First-principles data

PBEsol run on double perovskite Cs2AgInF6 (Fm-3m), (110) surface, 12.7 Å film finished: surface energy σ = 0.3 J m⁻²
BLYP run on Ge2 Mo1 Si2 W1(010) slab (Cmmm), slab thickness = 16.2 Å finished: calculated band gap = 0.0 eV
PBEsol run on Al2ClF5 (I4/mmm) finished: average electron effective mass = 0.48 m0
PBEsol run on lead chromate (Cmmm) finished: electronic density of states near the Fermi level (within about 0.4 eV) = 0.373 states/eV per atom, electron spin polarization in an energy window around E_F = 94.75 %, largest single-site spin moment (m_max) = 1.991 Bohr magnetons
mBJ run on CdMg2O3 (R3) (remark: doubtful) finished: m_h* (harmonic average over directions) = 1.496 m0
r²SCAN run on Ti2SiGe (C2/m), (100) surface, 6.5 Å film (remark: doubtful: it includes the strain energy of another functional's geometry) finished: surface energy σ = 1.0 J m⁻²
PET-OMAD-S (machine-learned potential) run on Hf1 N3 Nb1 Zr1 (I4mm), neutral Nb_Hf defect, relative to the pure elements, supercell of 30 atoms finished: formation energy E_f = 1.6 eV
r²SCAN run on Mn2 P2 Sr1(11-20) slab (P-3m1), slab thickness = 5.7 Å finished: WF = 3.0 eV
PBE+D3(BJ) run on Ga1 In3 Se3 Te1 (P3m1), neutral In_Te defect, 32 atoms per supercell (remark: doubtful: the moment doesn't fit the electron count, so bands are partly filled on this k-mesh) finished: total spin moment m_s of the cell = 0.556 Bohr magnetons, largest single-site spin moment (m_max) = 0.081 Bohr magnetons
PBEsol run on wurtzite gallium nitride(10-10) slab (P63mc), slab thickness = 8.3 Å finished: ionization energy = 5.7 eV; vs experimental value: GaN (P63mc): ionisation energy 7.5 eV (p-type; sum of electron affinity and band gap)
PBEsol run on Al3 Ga2 Sb5 (C2) finished: lattice constant a = 13.73 Å, cell parameter along the b axis = 6.139 Å, lattice parameter c = 9.707 Å, D_calc = 4.760 g/cm³, average nearest-neighbour interatomic distance = 2.653 Å, conventional-cell β = 135.0 deg
PBEsol run on Ni2GeSi (Pmc21) (remark: without LO-TO splitting) finished: maximum zone-center phonon frequency (no LO-TO splitting) = 381 1/cm
PBEsol run on Ta2S5 (Pmmn) finished: volume = 26 Å^3/atom
r²SCAN run on pentalithium aluminate(010) slab (Pmmn), slab thickness = 9.6 Å finished: average nearest-neighbour interatomic distance = 1.821 Å, film thickness measured between the outermost atomic centers = 9.227 Å, shortest interatomic contact = 1.738 Å
HSE06@PBE run on Cd2 Mg1 O4 Zn1 (Cmc21) finished: calculated band gap = 2.1 eV
MS2 run on Al1 Ga1 Na2 O4 (Pc) finished: calculated largest gap near E_F = 3.613 eV, calculated HOMO-LUMO energy gap ΔE_HL = 3.613 eV